DFT results

At the PET-OMat-S (machine-learned potential) level, CoNb2Rh (P4/mmm) shows a c44 of 79.39 GPa, a Poisson's ratio (Voigt–Reuss–Hill average) of 0.384, a longitudinal wave speed cL in a polycrystal of 5.259 km/s, a S-wave velocity of the polycrystalline material of 2.285 km/s and a Debye characteristic temperature from elastic data of 310.8 K.